| Crystal | Theory | Minimum bond length from adsorbed-species carbon to surface iridium [Å] | Longest carbon-carbon bond length in the adsorbate [Å] | Intramolecular C–H bond length of the adsorbed species [Å] |
|---|---|---|---|---|
| CCH2CHCC on Ir(100) | rev-vdW-DF2 | 1.92 | 1.53 | 1.10 |